r2SCAN with half a core hole gives an O atom (neighbours Ga at 1.83 Å (which has 4 O), Ga at 1.97 Å (5 O), In at 2.16 Å (5 O); 3.82 Å from the defect) at an O vacancy (charge 0; the missing O was bonded to 1 Ga and 2 Zn; nearest metals Zn at 1.5 Å, Ga at 1.7 Å, Zn at 1.9 Å, Ga at 3.2 Å and In at 3.6 Å) in a-InGaZnO (In:Ga:Zn = 1:4:1) (spectrum broadened by 1 eV, photon energies calibrated using the experimental ZnO peak) (remark: not checked against measurements; a learned potential made the glass; includes a lasting rearrangement of the glass) an O K-edge absorption cross section at the 1st of 2 peaks of 1.16 Mb and a X-ray absorption cross-section σ at the 2nd of 2 O K-edge peaks of 1.04 Mb.
HSE predicts that Y on Al's site in wurtzite AlN (P63mc) (charge +1, spin 1/2, about Cs symmetry, nucleus: Al with 4 N at 1.87 to 1.90 Å, 4.53 Å from the atom with the most spin, mean of 2 alike) (remark: the isotropic part lacks core polarization) has a ²⁷Al isotropic hyperfine coupling constant of 0.92 MHz and a ²⁷Al anisotropic hyperfine constant b (A∥ = a + 2b) of 1.82 MHz.
rev-vdW-DF2//r2SCAN+rVV10 predicts that the reaction O-H* + O-GeCl3* → (O)2GeCl2* + HCl (later ligand exchange; following O-H* + GeCl4 → O-GeCl3* + HCl; the grafted Ge is bonded to one O of the surface) on OH-terminated amorphous SiO2 (4.1 OH/nm²) (1.45 nm² surface cell) (remark: r2SCAN+rVV10 missed its lab check on barriers; a higher saddle may lie on the way; one patch of a glass that a learned potential made) has a forward reaction barrier, Ea,fwd of 1.20 eV and an Eb,rev referenced to the adsorbed products of 0.75 eV.
r2SCAN+rVV10 gives the etch step Cl2(g) → Cl (on 1 O and 2 Zr) + Cl (on 1 Zr) (Cl2 breaking its Cl-Cl bond) on bare monoclinic ZrO2(001) (1.07 nm² cell) (remark: not checked against measurements; the molecule's bond ends only stretched, and its full parting wasn't followed; the surface is metastable, as it has a lower form) a relative energy of the product (separated reactants = 0) of -1.09 eV.
PBEsol on r2SCAN geometries gives interstitial Re in V2AlC (P63/mmc) (remark: not checked against measurements) a Re defect formation energy (reference: elemental bulk Re) of 4.23 eV.
r²SCAN gives Li on Ga's site next to S on O's site in β-Ga2O3 (C2/m) (charge 0, on the Ga site with 4 O at 1.84 to 1.87 Å and the O site with 3 Ga at 1.84 to 1.94 Å) (remark: such values missed their lab check, which had only other elements) a Ga 2p EB(defective) − EB(pristine) in the initial-state picture for an atom 2.9 Å from the defect centre of 0.24 eV, a Ga 2p EB(defective) − EB(pristine) in the initial-state picture for an atom 3.0 Å from the defect centre of -0.48 eV, a Ga 2p EB(defective) − EB(pristine) in the initial-state picture for an atom 3.3 Å from the defect centre of 0.38 eV, a Ga 2p EB(defective) − EB(pristine) in the initial-state picture for an atom 3.4 Å from the defect centre of 0.06 eV, a gallium 2p initial-state core-level shift (CLS) in binding energy with respect to the pristine crystal, for the one atom with the lower value among 2 inequivalent types 3.5 Å from the center of the defect of -0.26 eV and an initial-state Ga 2p core-level binding energy shift relative to the pristine crystal for an atom 3.5 Å from the defect center (higher value of 2 inequivalent site types at that distance) of 0.54 eV.
HSE06 on r2SCAN geometries predicts that an O atom (bonded to 4 Zn; to 1 In and 3 Zn without the defect; 3.32 Å from the defect) at an O vacancy with one H 3.9 Å away (charge -1; as H on metal; the missing O was bonded to 1 In and 3 Zn; the metals nearest to the vacant site are In at 1.7 Å, Zn at 1.8 Å, In at 2.4 Å, In at 2.5 Å and Zn at 3.2 Å) in amorphous In-Zn oxide (In:Zn = 1:2) (remark: such values missed their lab check; a learned potential made the glass; it may ionize in a larger cell; metals trap two of the electrons, and in HSE06 such forms are almost never as stable as charge +1; includes a lasting rearrangement of the glass) has a ¹⁷O quadrupole coupling constant (C_Q) of -1.26 MHz.
r²SCAN gives S-doped 4H-SiC (P6₃mc, 1.56% of Si sites substituted, 7.6×10²⁰ cm⁻³) (q = 0 dopants repeated periodically, hexagonal site bonded to 4 C, r2SCAN lattice constants of the undoped host, Cₛ site symmetry, spin-orbit omitted) (remark: not checked against measurements; another form is close in energy, and other methods may prefer it) a mean energy of the S s level in the conduction band (above the valence band edge) of 2.64 eV, a bottom of the S s level in the conduction band (above the valence band edge) of 2.44 eV, a top of the S s level in the conduction band (above the valence band edge) of 2.78 eV, a filling of the S s level in the conduction band of 0.0 % and a share on S of the S s level in the conduction band of 28 %.